DFT results

neutral H atom interacting with a neutral Al atom in vacuum, classical trajectories on the repulsive branch of the lowest potential curve found, at the stated c.m. energy by scalar-relativistic Hartree-Fock (remark: not checked against measurements) -> momentum-transport cross section for collisions at 100 eV 0.651 Å², momentum-transport cross section for collisions at 300 eV 0.227 Å², momentum-transport cross section for collisions at 1000 eV 0.0632 Å²